First-principles data

formula  symmetry  system  functional  result
Al2SbP  R-3m  -  PET-OMAD-S (machine-learned potential)  volume per atom 19.1 Å^3/atom
hexagonal close-packed Zn  -  at 12 GPa  r²SCAN  density of states N(E) averaged over approximately E_F ± 0.2 eV 0.174 states/eV per atom